First-principles data

formula & case & theory & remark & C_Q(⁶⁷Zn) [MHz] \\
\hline
underdense amorphous InGaZnO$_4$ of density 5.53 g/cm³ & Zn atom (bonded to 4 O at 1.96 to 2.00 Å), quenched structure 4, no defects & HSE06 on r2SCAN geometries & such values missed their lab check; a learned potential made the glass & 20.1 \\